{"formula": "CdGa4ON4", "sg": "Cmc21, #36", "case": "temperature: 300", "xc": "DFT-r2SCAN", "c-axis phonon thermal conductivity κ_ph at T = 300 K (Boltzmann transport equation, r²SCAN meta-GGA) [W/m-K]": 34.06}
{"formula": "Li2Ca2Cu3Zn12", "sg": "R-3m", "case": "(11-20) surface", "xc": "DFT-r2SCAN", "surface energy γ [J/m^2]": 1.14}